Crystal; Space group; Case; Theory; Remark; Result
NiSi; Pnma; randomly placed F atoms on Si sites, 6.2 per 100 lattice sites, or 12% of the Si sites, atoms at rest, averaged over directions; PBEsol + Kubo-Greenwood; "many defects may have changed form on relaxing; a cell changed shape, which a film might not allow"; "residual resistivity 143 μΩ cm; residual resistivity per defect concentration 23 μΩ cm per % of sites"
Ni(cyclo[CCHCHCHCH]) on NiAl(100) (Al termination); -; -; rev-vdW-DF2; -; "shortest bond from adsorbate Ni to surface Al 2.31 Å; shortest bond from adsorbate Ni to surface Ni 2.64 Å; shortest bond from adsorbate C to surface Al 1.99 Å; longest C-C bond length within the adsorbate 1.54 Å; longest Ni-C bond length within the adsorbate 2.22 Å"